| Formula | Symmetry | Theory | Remark | Result | experiment |
|---|---|---|---|---|---|
| BiNi2Au5O12 | No. 8 | r²SCAN+U | the magnetic order is undecided | largest site-resolved magnetic moment 1.67 μB; saturation magnetization 0.07 T; FM stabilisation energy against the most favourable competing order 0.0 meV per magnetic atom | - |
| MgCo | No. 227 | r2SCAN | - | largest site-resolved magnetic moment 1.99 μB; saturation magnetization 0.61 T; absolute value of the spin polarization at E_F 51 %; FM stabilisation energy against the most favourable competing order 74 meV per magnetic atom | - |
| Sr2Ru3O8 | No. 12 | r2SCAN | - | largest site-resolved magnetic moment 1.06 μB; saturation magnetization 0.00 T; FM stabilisation energy against the most favourable competing order -75 meV per magnetic atom | - |
| Be3CoS4 | P-43m | r2SCAN | - | largest site-resolved magnetic moment 2.28 μB; saturation magnetization 0.00 T; FM stabilisation energy against the most favourable competing order -29 meV per magnetic atom | - |
| CuTiO3 | P21/c | r²SCAN+U | - | largest site-resolved magnetic moment 0.67 μB; saturation magnetization 0.00 T; FM stabilisation energy against the most favourable competing order -20 meV per magnetic atom | - |
| Ca2VWO6 | P21/c | r²SCAN+U | - | largest site-resolved magnetic moment 1.99 μB; saturation magnetization 0.00 T; FM stabilisation energy against the most favourable competing order -27.6 meV per magnetic atom | - |
| MoO2F | No. 176 | r²SCAN+U | the magnetic order is undecided | largest site-resolved magnetic moment 0.43 μB; saturation magnetization 0.06 T; FM stabilisation energy against the most favourable competing order 0.0 meV per magnetic atom | - |
| CrVO4 | C2/m | r²SCAN+U | - | largest site-resolved magnetic moment 2.32 μB; saturation magnetization 0.51 T; FM stabilisation energy against the most favourable competing order 1.1 meV per magnetic atom | CrVO4 (CrVO4 type, Cmcm): ordered moment = 2.1 μB (for Cr, neutron diffraction) |